Calculated properties

Sc6GeSb2Se3 (C2/m) was studied in r²SCAN, where its 3d-projected local density of states at the Fermi level per eV per scandium atom equals 0.59, its 4s-projected local density of states at the Fermi level per eV per germanium atom equals 0.002, its 4p-projected local density of states at the Fermi level per eV per germanium atom equals 0.067, its 5s-projected local density of states at the Fermi level per eV per antimony atom equals 0.003, its 5p-projected local density of states at the Fermi level per eV per antimony atom equals 0.090 and its 4p-projected local density of states at the Fermi level per eV per selenium atom equals 0.051.
Within r²SCAN+U, ZnNiCoO(PO4)2 (Pnma) is found to have a mean atoms-in-molecules (AIM) basin volume for Zn of 10.6 Å3, a mean atoms-in-molecules (AIM) basin volume for Ni of 8.5 Å3, a mean atoms-in-molecules (AIM) basin volume for Co of 7.1 Å3, a mean atoms-in-molecules (AIM) basin volume for P of 2.8 Å3 and a mean atoms-in-molecules (AIM) basin volume for O of 14.0 Å3.
Within r²SCAN, BiMgIrO6 (P-31c) is found to have a Néel temperature of 503 K, a mean-field ordering temperature of 724 K, a Curie–Weiss θ of 581 K, a spin-wave bandwidth of 273 meV, a maximum magnon velocity v_max of 33 km s⁻¹ and a minimum magnon velocity v_min of 11 km s⁻¹.
Within r²SCAN+rVV10, CsRb2Au3P2 (R-3m) is found to have an average QTAIM charge of Cs of 0.77 e, an average QTAIM charge of Rb of 0.77 e, an average QTAIM charge of Au of -0.37 e and an average QTAIM charge of P of -0.61 e.
Within r²SCAN, CaY3Pt4 (Pm) is found to have an absorptive part of the interband relative permittivity at 3 eV of 15 and an absorptive part of the interband relative permittivity at 5 eV of 7.4.
PtZn2 (Cmcm) was studied in r²SCAN, where its number of 5d electrons per platinum atom in filled states equals 9.3, its occupied Pt 5d band center relative to the Fermi level equals -3.84 eV, its number of 3d electrons per zinc atom in filled states equals 10 and its occupied Zn 3d band center relative to the Fermi level equals -7.86 eV.
VP4O12 (C2/c) was studied in r²SCAN+U shifted to the HSE06 gap, where its direct optical absorption onset E_onset at 1 μm⁻¹ equals 2.85 eV, its calculated absorption onset energy minus bandgap equals 0.10 eV, its direct optical absorption onset E_onset at 10 μm⁻¹ equals 3.39 eV, its direct absorption coefficient at 589 nm equals 0.00 per μm and its limiting efficiency of a 0.5-micrometre-thick solar cell based on the direct absorption spectrum equals 6.2 %.
Y4Ru2Zn (R-3m) was studied in r²SCAN, where its absorptive part of the interband relative permittivity at 3 eV equals 11 and its absorptive part of the interband relative permittivity at 5 eV equals 9.4.